Calculated properties

Crystal, Symmetry, System, Theory, Remark, Result
the reaction CpH* → (Cp)* + H* on Mo(321), -, -, harmonic transition-state theory on rev-vdW-DF2, this method missed its lab check on barriers, "log10 of the forward rate coefficient in s⁻¹ at 200 °C 10.2; log10 of the forward rate coefficient in s⁻¹ at 300 °C 10.7; log10 of the forward rate coefficient in s⁻¹ at 400 °C 11.1; log10 of the reverse rate constant in s⁻¹ at 300 °C, per site at unit coverages 0.5; log₁₀ of the surface reaction probability per collision from the gas phase at 300 °C 0.0"
layered hexagonal (held flat) ZnO, -, clamped to the wurtzite phase's (0001) plane at +2% biaxial strain, r2SCAN+rVV10, -, "cell volume divided by the number of cation sites 21.93 Å^3; c/a ratio 1.422; in-plane film stress, averaged over the two in-plane directions (tensile > 0) -12.0 GPa"
isolated neutral S–Rb diatomic system, -, "lowest electronic state found, positive when Rb carries the partial positive charge", scalar-relativistic r2SCAN, -, net electric dipole at a pair distance of 0.5 Å 1.05 D; net electric dipole at a pair distance of 0.6 Å 2.69 D; net electric dipole at a pair distance of 0.7 Å 2.88 D; net electric dipole at a pair distance of 0.8 Å 2.49 D; net electric dipole at a pair distance of 0.9 Å 2.03 D; net electric dipole at a pair distance of 1 Å 1.85 D
rutile-type TiO2 with 2 substitutional La on the Ti sublattice and 2 interstitial Li per 8-formula-unit cell, -, "lowest arrangement found, stress-free, space group Ima2, the ideal rutile cell's axes a ≤ b", DFT (PBEsol), the same calculation in r2SCAN+rVV10 missed its lab check; undoped rutile TiO2 comes out much too soft, a-axis soft-mode frequency 62 cm^-1; soft-mode frequency (E ∥ b) 62 cm^-1; wavenumber of the soft transverse optical phonon polarised along c 155 cm^-1; relative contribution of the soft mode to the lattice dielectric constant along a 0.26; fractional soft-mode contribution to ε_ion along b 0.26; fraction of the c-axis ionic permittivity due to the soft mode 0.18
hydroxylated m-ZrO2(-111) with 4.5 bridging OH/nm², -, "reaction O-H* + Hf(MeCp)2Me2 → O-Hf(MeCp)Me2* + MeCpH (Hf(MeCp)2Me2 = dimethylbis(methylcyclopentadienyl)hafnium), 1.33 nm² supercell", r2SCAN+rVV10, this method missed its lab check on barriers; a lower path may exist, activation barrier relative to the adsorbed state 1.15 eV; apparent activation energy relative to the separated reactants 0.03 eV
clean Ru(0001) surface, -, "surface Ru atom (bonded to H and 9 Ru, and to S of the adsorbate; 0.1 Å above the adsorbate-free surface's top heavy atom) beside reacted MeSH (split into CH3S (on Ru) and H (on Ru)), adsorbate coverage of 0.99 per nm²", r2SCAN on r2SCAN+rVV10 geometries, other products may be lower, "Bader atomic charge q(Ru) in the electronic ground state 0.12 e; QTAIM charge of Ru in the presence of the core hole, including the hole's charge -0.19 e"
Sc7P3, P63mc, -, r2SCAN+rVV10//rev-vdW-DF2, "not checked against measurements; counts from a magnetic state of an element, which rev-vdW-DF2 finds nonmagnetic", E_f (from solid Sc and black phosphorus) -1.09 eV/atom
Al3YN4, Cm, "Co atom occupying an Y lattice site (Co_Y), ordered alloy", DD-RSH-CAM, -, "Co–N nearest-neighbour bond length for charge +3 1.82 angstrom; distance of the Co atom from the lattice site, charge +3 0.46 angstrom; Co–N nearest-neighbour bond length for charge +1 1.89 angstrom; distance of the Co atom from the lattice site, charge +1 0.10 angstrom; Co–N nearest-neighbour bond length for charge 0 1.90 angstrom; distance of the Co atom from the lattice site, charge 0 0.03 angstrom"
isolated neutral P–Zr diatomic system, -, "spin-polarized (unrestricted), lowest state found", scalar-relativistic r2SCAN, -, excess of α over β electrons at an interatomic distance of 2 Å 1
wurtzite GaN, -, "Sb atom occupying a N lattice site (Sb_N), M_tot = 1 μ_B at q = +3, M_tot = 2 μ_B at q = +2", HISS + one-dimensional multiphonon theory with HSE06 coupling, "the spin is unsure; a lower electronic state was found; one vibration describes it poorly; the repulsion is overstated; such values missed their lab check badly, and real capture can be far faster", "direct multiphonon-emission cross section for valence-band hole capture at 300 K, q = +2 3.9e-21 cm²"
α-cristobalite SiO2(101) with 4.9 single silanols per nm², -, "band of the symmetric C-H stretch of CH3 bonded to N (4 modes per cell) at the reacting site after the step O-H* + HfCp(NMe2)3 → O-Hf(C5H5)(NMe2)2* + HNMe2, 1.6 nm² cell", r2SCAN+rVV10, not checked against measurements; the product may have lower forms, IR band intensity per simulation cell (electric field along the surface normal) 41 km/mol
the asymmetric 35.4° grain boundary (1 -4 1)/(-11 -4 5) (Σ27) in CsCl-type IrAl, -, -, PBEsol + SOC + Landauer transport, the same calculation in r2SCAN missed its lab check on pure metals' clean boundaries; may not be converged, resistance-area product 8.34 fΩ m²; ⟨R⟩ for electrons impinging from the (1 -4 1) grain 72.2 %; ⟨R⟩ for electrons impinging from the (-11 -4 5) grain 72.1 %; Landauer G/A 0.08646 ×10¹⁵ S/m²
Ta(CH3)2 adsorbed on the N-terminated (10-11) surface of ε-TaN, -, -, rev-vdW-DF2, -, net QTAIM charge on the adsorbate 0.64 e; ΔΦ (after minus before adsorption) at one adsorbate per 1.12 nm² -0.14 eV; highest harmonic vibrational frequency of the adsorbate 2975 cm^-1
substitutional S on the Ni site at the Σ3 (111)[1-10] symmetric tilt grain boundary in NiSi2 (fluorite structure), -, A = 0.88 nm² per solute, DFT (PBEsol), not checked against measurements, "Rice-Wang ΔW_sep per solute, most favorable free-surface site on either side of the fracture (< 0 embrittling) -0.87 eV"
tetragonal P42/nmc HfO2 with Gd substituting 6.25% of the cation sites and charge-compensating vacancies on 1.56% of the O sites, -, "coherent with the (001) plane of the polar phase at +2% biaxial strain, in its own most stable orientation, one SQS supercell (Hf30Gd2O63)", DFT-LDA, "not checked against measurements; the tetragonal cell is distorted, and is tetragonal only on average", shortest lattice parameter of the pseudocubic cell 5.027 angstrom; b_pc (a_pc ≤ b_pc ≤ c_pc) 5.095 angstrom; largest of the three pseudocubic cell lengths 5.303 angstrom
a-InGaZnO (In:Ga:Zn = 10:1:1), -, "O atom (bonded to 3 In at 2.09 to 2.10 Å), pristine, quenched model 2", HSE06 on r2SCAN geometries, such values missed their lab check; a learned potential made the glass, C_Q(¹⁷O) 4.30 MHz